Computed values

[PBEsol + Landauer transport] interstitial C at the asymmetric 22° grain boundary (10 -9 -1 7)/(5 -11 6 7) in hcp Ru, site ranked 63 of 101 from the most stable by a learned potential, 0.84 solute atoms per nm² (remark: the same calculation in r2SCAN missed its lab check on pure metals' clean boundaries): specific resistance added to the clean boundary's = -0.002 fΩ m², specific resistance = 0.666 fΩ m², mean electron reflection probability (incident from the (10 -9 -1 7) grain) = 50.7 %, mean electron reflection probability (incident from the (5 -11 6 7) grain) = 51.9 %, Landauer conductance per area = 0.7702 ×10¹⁵ S/m²
[PBEsol + Landauer transport] H-doped bcc Mo Σ75 (3 -4 0)/(2 -11 10) 52.2° asymmetric GB, lowest arrangement found, 2.69 solute atoms per nm² (remark: the same calculation in r2SCAN missed its lab check on pure metals' clean boundaries): specific resistance added to the clean boundary's = 0.025 fΩ m², specific resistance = 0.931 fΩ m², mean electron reflection probability (incident from the (3 -4 0) grain) = 53.4 %, mean electron reflection probability (incident from the (2 -11 10) grain) = 52.7 %, Landauer conductance per area = 0.5703 ×10¹⁵ S/m²